First-principles data

Compound & Symmetry & Case & Theory & Remark & Isotropic component of the ⁴⁵Sc hyperfine interaction [MHz] & ⁴⁵Sc dipolar hyperfine coupling constant T (A∥ = a_iso + 2T) [MHz] \\
\hline
wurtzite GaN & P63mc, hexagonal & Sc-on-Ga substitution neighboring a vacancy on the Ga sublattice (Sc_Ga–V_Ga), charge 0, spin 3/2, about Cs symmetry, nucleus: Sc with 4 N at 1.99 to 2.11 Å, part of the defect, 4.63 Å from the atom with the most spin & r²SCAN on HSE06 geometries & transition-metal guests' couplings missed their lab check & -0.14 & 1.13 \\